Simulation summary

crystal	symmetry	system	functional	substitution energy [eV]
orthorhombic GeSiTi	#22	Zn_Si defect, site fraction 1/12	MACE-MPA-0 (machine-learned potential)	0.6
rutile vanadium dioxide	#136	Nb_V defect, site fraction 1/8	DFT-LDA	-1.0